PBE0-D3(BJ) gives gaseous TeH(NCO) a Te-H internuclear separation (center-ligand) of 1.657 Å, a Te-N internuclear separation (center-ligand) of 2.007 Å, an IAO partial charge of the central Te atom of 0.43 e and a q(Te) of the central atom from Bader analysis of 0.79 e. ωB97X-D3(BJ) predicts that gaseous TeH(OSiMe3) (name: hydrido(trimethylsiloxo)tellurium) has a tellurium–hydrogen distance (centre to ligand) of 1.660 Å, a d(Te–O) of 1.945 Å and an angle H-Te-O of 95 deg.